We ran RPBE//rev-vdW-DF2 on layer of O adatoms on the Si-terminated (101̄2) surface of NbSi₂ (1.53 nm² of surface per periodic cell) (remark: not checked against measurements; the surface itself rearranges; at best metastable in rev-vdW-DF2; may be far too high, as forms that rebuild the surface were set aside) and found that its E_f per adsorbate at 21.5 nm⁻² (average, referenced to O₂(g)) is -2.99 eV.

When an overlayer of F atoms on C49-TiSi₂(021) (Si termination, a < c < b) (1.36 nm² of surface per periodic cell) is calculated with RPBE//rev-vdW-DF2 (remark: not checked against measurements; the surface itself rearranges), the E_f per adsorbate at 9.6 nm⁻² (average, referenced to F₂(g)) is -3.73 eV and the E_f per adsorbate at 11.1 nm⁻² (average, referenced to F₂(g)) is -3.72 eV.

We ran rev-vdW-DF2 on BH adsorbed on Cu(111) (0.9 nm² of surface per periodic cell) and found that its adsorbate formation energy averaged over the layer, 1.1 nm⁻², with chemical potentials set by BH₃(g) and H₂(g) is -0.30 eV, its adsorbate formation energy averaged over the layer, 6.7 nm⁻², with chemical potentials set by BH₃(g) and H₂(g) is -1.05 eV, its adsorbate formation energy averaged over the layer, 11.1 nm⁻², with chemical potentials set by BH₃(g) and H₂(g) is -1.06 eV, its adsorbate formation energy averaged over the layer, 15.5 nm⁻², with chemical potentials set by BH₃(g) and H₂(g) is -0.99 eV and its adsorbate formation energy averaged over the layer, 18.9 nm⁻², with chemical potentials set by BH₃(g) and H₂(g) is -0.95 eV.

We ran RPBE//rev-vdW-DF2 on atomic I overlayer on the Al-terminated (001) plane of theta-phase CuAl₂ (1.46 nm² of surface per periodic cell) (remark: not checked against measurements) and found that its E_f per adsorbate at 0.7 nm⁻² (average, referenced to I2(g)) is -1.45 eV, its E_f per adsorbate at 1.4 nm⁻² (average, referenced to I2(g)) is -1.43 eV, its E_f per adsorbate at 2.7 nm⁻² (average, referenced to I2(g)) is -1.40 eV, its E_f per adsorbate at 4.1 nm⁻² (average, referenced to I2(g)) is -1.37 eV, its E_f per adsorbate at 4.8 nm⁻² (average, referenced to I2(g)) is -1.32 eV and its E_f per adsorbate at 5.5 nm⁻² (average, referenced to I2(g)) is -1.26 eV.